DFT results

crystal  symmetry  case  theory  remark  gallium-69 hyperfine parameter along the principal axis of weakest coupling [MHz]  ⁶⁹Ga A-tensor eigenvalue of intermediate magnitude [MHz]  ⁶⁹Ga principal hyperfine coupling constant (largest in magnitude) [MHz]
wurtzite gallium(III) nitride  P6_3mc, No. 186  Ge_Ga–N_i, charge +1, spin 1/2, about C1 symmetry, nucleus: Ga with 4 N at 1.91 to 1.94 Å, 2.64 Å from the atom with the most spin  HSE  the isotropic part lacks core polarization  70.4  71.8  111
beta-Ga2O3  C2/m  Pb on Ga's site, charge 0, spin 1/2, on the Ga site with 6 O at a mean 2.00 Å, about Cs symmetry, nucleus: Ga with 6 O at 1.92 to 2.10 Å, 5.49 Å from the atom with the most spin, mean of 2 alike  HSE  this charge is never the stable one; the isotropic part lacks core polarization  13.9  14.0  14.5